According to PET-MAD corrected by r2SCAN, by classical dynamics, CaPtH6 (space group R-3m) (remark: an upper limit) has a log10 of H's tracer diffusion coefficient (or its upper limit) at 600 K with 2% of its sites empty, in dynamics under a potential corrected by DFT of -6.19 cm²/s and a log ionic conductivity of H (or its upper limit) at 600 K with 2% of its sites empty of -0.91 log₁₀ of S/cm.